DFT results

DFT (r2SCAN) run on SrLuAgS3 (C2/m) finished: density of states effective mass for electrons = 0.49 m0, N_C (300 K) = 8.5e+18 cm^-3, energy distance from the lowest conduction band to the next = 0.72 eV, hole effective mass = 0.65 m0, m_h* (DOS) = 1.2 m0, 300 K effective density of valence-band states N_V = 3.1e+19 cm^-3
r2SCAN+U run on trigonal MnZnSrF6 (P312) finished: site-projected magnetic moment of Mn = 4.27 μ_B